Calculated properties

| Formula | Space group | Theory | Index of refraction at 589 nm for light polarized perpendicular to the c-axis | n$_{c}$(589 nm) |
|---|---|---|---|---|
| rhombohedral RbTmS$_{2}$ | R-3m, no. 166 | r2SCAN+rVV10 shifted to the HSE06 gap | 2.26 | 2.17 |